O vacancy near the interface of SiO2 on a Si0.5Ge0.5(001) layer strained to the Si lattice, 0.4 Å into the amorphous SiO2 from interface 1, at a site bonded to 2 Si by TASK (remark: one site in one model; the same calculation in HSE06 missed its lab check) -> Hubbard U of the defect level, U_eff, with q = +1 as the middle charge state -3.30 eV
OH-terminated amorphous SiO2 (4.1 OH nm⁻²), gain peak (mostly the antisymmetric deformation of CH3 bonded to Si) in the infrared difference spectrum (after less before, reacting groups only, field normal to the surface, 20 cm-1 line width) of the step O-H* + SiMe3(OEt) → O-SiMe2(OEt)* + CH4, 1.5 nm² cell by r2SCAN+rVV10 (remark: not checked against measurements; one small patch, and a learned potential made the glass; the product may have lower forms) -> IR intensity increase ΔI per cell, as one line of the same peak height 5.4 km/mol
amorphous-Al2O3/SnO(001) stack, O atom (bonded to 1 H at 0.98 Å and 2 Al at 1.78 to 1.94 Å; bonded to the added H; 1.1 Å into the amorphous Al2O3 from the interface) at a regular Sn-Al bond with added H (charge +1; 0.3 Å into the SnO from the interface) in a stack by HSE06 ΔSCF on HSE06+D3(BJ) geometries (remark: atoms' shifts narrowly missed their lab check; one small model of the interface; the passivant doesn't stay bonded at the defect; the named bond stays whole, and another breaks) -> O 1s chemical shift relative to the same atom in the absence of the defect 1.86 eV
F_i in an a-SiO2 stack between TaN(001) electrodes with 4.0 O/nm² in excess, 1.7 Å from the electrode's outer plane at interface 1, 8.0×10¹³ per cm² by LAK (remark: one site in one model; not checked against measurements) -> E^f at E_F of the metal electrode, vs. F2 molecules -4.41 eV
monoclinic ZrO2, space group P21/c, with Ca on 3.12% and W on 3.12% of cation sites, stress-free, one quasi-random Zr30CaWO64 cell by PBEsol (remark: not checked against measurements) -> shortest lattice parameter of the pseudocubic cell 5.131 Å, second-longest pseudocubic lattice parameter 5.213 Å, length of the longest pseudocubic cell edge 5.291 Å
wurtzite ZnO with Cd on 25% of the cation sites, (0001) film at -2% biaxial strain, one quasi-random Zn36Cd12O48 cell, lowest unconstrained path found for polarization reversal in 48 formula units by r2SCAN+rVV10 (remark: not checked against measurements) -> polarization reversal barrier 70.6 meV per formula unit
Si(001)/SiO2/HfO2 stack, O atom (bonded to 4 Hf at 2.06 to 2.56 Å; 1.1 Å from the defect's centre; 1.9 Å into the amorphous HfO2 from the SiO2/HfO2 interface nearest the channel's upper face) at an O vacancy (charge +2; 1.6 Å into the amorphous HfO2 from the SiO2/HfO2 interface nearest the channel's upper face) in a stack by PBEsol ΔSCF on HSE06 geometries (remark: atoms' shifts narrowly missed their lab check; one small model of the interface; includes a wider rearrangement of the stack; atoms move off their sites; the defect has rebonded away from its first site; a final state kept from drawing electrons into an empty level; without the defect, a final state kept from drawing electrons into an empty level) -> O 1s chemical shift relative to the same atom in the absence of the defect 0.66 eV, O 1s binding-energy shift excluding final-state screening, vs. the same atom with no defect 0.58 eV, O 1s chemical shift due to final-state effects, relative to the same atom in the defect-free system 0.08 eV
beta-Ga2O3 (space group C2/m), C on O's site next to Si on Ga's site, charge 0, spin 1/2, on the Ga site with 4 O at a mean 1.84 Å and the O site with 3 Ga at a mean 1.87 Å, about C1 symmetry, nucleus: Si with 3 O at 1.67 to 1.68 Å and 1 C at 1.77 Å, part of the defect, 1.77 Å from the atom with the most spin by r2SCAN on HSE06 geometries -> net spin within the atom's Voronoi cell 0.025 electrons
non-crystalline In–Ga–Zn oxide with [In]:[Ga]:[Zn] = 3:2:1, Zn atom (bonded to 4 O at 1.96 to 2.05 Å), defect-free, quenched sample 6 by LAK on r2SCAN geometries (remark: such values missed their lab check; a learned potential made the glass) -> ⁶⁷Zn NQCC (C_Q) 14.6 MHz
Ta(CH3)3(NH2)Cl2(ads) → Ta(CH3)3(NH)Cl2(ads) + H(ads) on ε-TaN(10-11) (N termination) by rev-vdW-DF2 (remark: this method puts whole depositions too far uphill; a bond is so stretched that an adsorbate may be little more than its pieces; a pose with a barely broken bond is lower) -> ΔE_rxn (species adsorbed separately) -1.26 eV
rs-ZnO with 4.17% Al and 2.08% charge-compensating vacancies on the cation sites, stress-free, one quasi-random Zn45Al2O48 cell by PBEsol (remark: the same calculation in r2SCAN+rVV10 missed its lab check) -> energy difference from the wurtzite phase, E − E_wurtzite 189.0 meV per formula unit
amorphous In-Ga-Zn oxide (In:Ga:Zn = 4:1:1), O atom (bonded to 3 In; 3.67 Å from the defect) at interstitial H (charge -1; as a hydroxyl; nearest metals In at 2.6 Å, In at 2.7 Å, In at 2.7 Å, In at 2.7 Å and In at 2.7 Å) by LAK on r2SCAN geometries (remark: such values missed their lab check; a learned potential made the glass; the structure isn't a minimum in HSE06; it may ionize in a larger cell; metals trap two of the electrons, and in HSE06 such forms are almost never as stable as charge +1) -> NQCC C_Q for ¹⁷O 3.22 MHz
an extra Y atom in amorphous AlN, mean over cells' lowest sites by DD-PBE0 on r2SCAN geometries (remark: not checked against measurements; a learned potential made the glass; a charge between them is left out, as it didn't stay on the guest) -> charge-state transition level (+/3+) referenced to the VBM 1.92 eV
γ-InSe (R3m) with 2 at.% of the In sublattice occupied by Zn (3.4×10^20 cm^-3), bulk layered crystal, periodic array of neutral dopants, site beside 3 Se and 1 In (in its layer's lower half, along z), at the undoped r2SCAN+rVV10 lattice, site symmetry 3m, no spin-orbit coupling by TASK on r2SCAN+rVV10 geometries (remark: not checked against measurements; another form is close in energy, and other methods may prefer it) -> distance of the Fermi level below the top of the valence band when as many holes are added to the undoped host's rigid bands 0.248 eV, DOS at the Fermi level in the rigid-band approximation (undoped host, same hole density) 2.3e+21 per eV per cm³
amorphous Al2O3 with 7.2 OH per nm², surface O atom (bonded to H and Al, and to Zr of the adsorbate; 0.5 Å below the adsorbate-free surface's top heavy atom) beside reacted Zr(NEtMe)4 (turned into C12H33N4Zr (with H from the slab, on O)), coverage 0.45 per nm² by HSE06 ΔSCF on r2SCAN+rVV10 geometries (remark: its lab check passed, but had no case like this; one small patch, and a learned potential made the glass; the surface is metastable, as it has a lower form; other products may be lower) -> O 1s core-level binding energy (CLBE, from the surface's pre-adsorption vacuum level, aligned to one measured peak) 536.92 eV, E_B(O 1s) − E_B(substrate O 1s) 0.93 eV
cubic Y2O3, complex formed by substitutional silicon on the yttrium site and an oxygen vacancy, charge +2, spin 1/2, on the Y site with 6 O at a mean 2.28 Å, about C1 symmetry, nucleus: O with 4 Y at 2.19 to 2.34 Å, 2.19 Å from the atom with the most spin by DD-PBE0 on HSE06 geometries (remark: the sign means little, as η is near 1) -> quadrupolar coupling constant χ of oxygen-17 -0.78 MHz
3C-SiC (space group F-43m, no. 216), substitutional fluorine on the carbon site, charge +3 by HSE06 (partly with r2SCAN force constants) + T-matrix (remark: not checked against measurements; the defect's scattering is probably a little low; a charged defect's resonance can depend on the cell's size; rough, as a distortion around the defect is nearly unstable) -> frequency of the lowest phonon-scattering resonance, sharp or broad, determined from scattering phase shifts 3.7 THz
β-Si3N4(0001) with 6.0 NH2 and 6.0 NH per nm², band of the antisymmetric N-H stretch of weakly hydrogen-bonded NH2 bonded to Si (4 modes per cell) at the reacting site before the step N-H* + HfCl4 → N-HfCl3* + HCl, 1.5 nm² cell by PBEsol -> average bond length for the stretching mode 1.023 Å
amorphous In-Zn oxide (In:Zn = 2:1), Zn atom (bonded to 4 O; to 5 O without the defect; 2.34 Å from the defect) at an O vacancy (charge 0; the missing O was bonded to 3 In and 1 Zn; nearest metals In at 1.7 Å, In at 2.2 Å, Zn at 2.3 Å, In at 2.7 Å and Zn at 3.4 Å) by r2SCAN (remark: such values missed their lab check; a learned potential made the glass; it may ionize in a larger cell) -> ⁶⁷Zn NQCC (C_Q) 28.0 MHz, EFG asymmetry parameter η 0.59
aqueous-phase [Rh(NO3)(H2O)5]2+, octahedral, singlet, ligand bound by 1 O; ligand, in any protonation state: nitrate by B3LYP-D4/C-PCM with 12 explicit outer waters -> Rh–O(ligand) distance (mean) 2.043 Å, mean Rh–O(aqua) distance 2.045 Å, total number of HBs donated to the outer solvating waters 9, number of HOH···solute hydrogen bonds from the outer waters 3
bare Mo(110), band of the skeletal bend at CH bonded to two C and two Mo (2 modes per cell) at the reacting site after the step RuCp2 → Ru(C5H5)* + C5H5*, 1.1 nm² cell by r2SCAN+rVV10 (remark: not checked against measurements; the product may have lower forms) -> surface-normal component of the infrared intensity per cell 0.1 km/mol
AlIr (space group Pm-3m, no. 221), nickel diffusion by exchange with a vacancy, on Al's site, paired with a vacancy of Al by RPBE on r2SCAN geometries (remark: not checked against measurements; activation energies built on it missed their lab check) -> E_m (3D) 2.56 eV, maximum saddle-point energy of the dopant-moving jumps, with the lowest dopant–vacancy pair as zero 2.56 eV
HF-mediated aqueous-phase cleavage of the Si-O bond at Si(OH)2-O in the ring Si(OH)2O(SiH2O)3, standing for SiO2, 3 further explicit waters, etchant at 1 mol/L, associative path by PBE0-D3(BJ)/SMD//B3LYP-D4 (remark: this method missed its lab check; the change with temperature is unreliable) -> log10 of the Eyring rate constant per bond (s⁻¹) at 80 °C and 1 M etchant 2.1
ideal fcc Cu crystal, pulled normal to (321) at 0 K with the lateral lattice held and no shear, in its smallest cell, which allows no slip, tension positive by RPBE -> normal stress at 30% elongation 16.8 GPa, normal stress at 33% elongation 16.5 GPa, normal stress at 36% elongation 16.1 GPa
IrSi (space group Pnma), Li migration by the interstitial mechanism, axes b < a < c by r2SCAN -> Bader atomic charge of lithium in the transition-state configuration 0.83 e, local magnetic moment on Li in the transition state 0 Bohr magnetons, transition-state relaxation volume 10.9 Å^3, d_min(Li-Si) at the TS 2.20 Å, d_min(Li-Ir) at the TS 2.33 Å
wurtzite AlN (space group P63mc, no. 186), complex formed by substitutional lithium on the aluminum site and substitutional zinc on the aluminum site, charge 0, spin 3/2, about Cs symmetry, nucleus: Al with 4 N at 1.87 to 1.89 Å, 1.89 Å from the atom with the most spin, mean of 2 alike, the lower in isotropic coupling's size of 2 such by HSE06 -> ²⁷Al nuclear quadrupole coupling constant (NQCC) 4.06 MHz, EFG asymmetry parameter η 0.57, net spin within the atom's Voronoi cell -0.002 electrons, spin-up minus spin-down s occupation in the atom's PAW sphere -0.003 electrons, integrated p spin density inside the atomic PAW sphere -0.005 electrons, integrated d spin density inside the atomic PAW sphere 0.004 electrons
α-AlF3(01-12) at its sixfold-coordinated site, reaction Al(py)* + pyridine(g) → Al(py)2* (py = pyridine) at a top Al atom (originally bonded to 6 F), 1.92 nm² cell by HSE06-D3(BJ)//r2SCAN+rVV10 (remark: not checked against measurements; a state may be metastable) -> ΔE_rxn for the ligand-uptake step -0.45 eV
the aqueous oxidation of the Si-Si bond of SiF3-SiH2BH3⁻ (a cluster model of boron-doped silicon) by H2O2, 3 further explicit waters, etchant at 1 mol/L, multistep oxidation by ωB97M-V/C-PCM//B3LYP-D4 (remark: this method missed its lab check; in ωB97M-V/SMD it lies below a neighboring minimum, so is no barrier from that side) -> relative Gibbs energy of TS1 (Si-O bond forming and H transfer, 25 °C, separated reactants taken as zero) 57.7 kJ mol⁻¹
single W adatom on Ta(110) with 0.25 ML Ge substituted into the top layer by r2SCAN+rVV10 (remark: not checked against measurements; the adatom is metastable, as it's lower once it enters or rearranges the surface; it may sink or react before it hops; a lower route may have been missed; probably depends on the cell's size; the clean slab's structure differs between functionals; the added element's arrangement is assumed) -> hopping diffusion barrier E_hop along the lowest-barrier direction 1.725 eV
fluorinated (-111) surface of monoclinic HfO2 with 18.3 F atoms per nm², Si atom (bonded to 3 H and N; Si-N 1.70 Å) of intact adsorbed trisilylamine, coverage 0.76 per nm² by r2SCAN+rVV10 (remark: the surface is metastable, as it has a lower form; a bond of the surface opens) -> minimum Si–H bond length 1.48 Å, largest bonded Si–H distance 1.52 Å, Δz above the uppermost heavy atom of the adsorbate-free surface 1.3 Å
ZnGaInO4 (space group P2/m, no. 10), complex formed by substitutional hafnium on the indium site and a gallium vacancy, with its cations ordered, on the In site with 6 O neighbours at a mean 2.19 Å, net spin 1 μB at charge +1 and 2 μB at charge 0, in a metastable form at charge +1 by r2SCAN (remark: may be a broken-symmetry spin state; one charge is never the lowest (negative U); one charge would lose its carrier to a band) -> mass-weighted structural difference ΔQ = (Σ m_i ΔR_i²)^½ between charge states +1 and 0 1.04 amu^½ Å, maximum displacement of any atom between the q = +1 and q = 0 geometries 0.06 Å
amorphous oxide of In and Zn in the atomic ratio 1:1, O atom (bonded to 1 In and 3 Zn; 2.55 Å from the defect) at interstitial H (charge -1; as H on metal; nearest metals In at 1.9 Å, Zn at 2.0 Å, In at 2.2 Å, In at 3.0 Å and In at 3.4 Å) by r2SCAN (remark: such values missed their lab check; a learned potential made the glass; usually not the lowest form at this charge; includes a lasting rearrangement of the glass) -> NQCC C_Q for ¹⁷O 1.25 MHz, EFG asymmetry parameter η 0.81